Within PBEsol, LiBa₄Ga₅Se₁₂ (#114) is found to have a heat of formation of -1.22 eV atom⁻¹.